Simulation summary

DFT-PBEsol gives a neutral Zn vacancy in spinel ZnIn2O4 (Fd-3m) (28-atom cell) a net spin moment of the cell of 2 μB and a largest spin moment on one atom of 0.350 μB.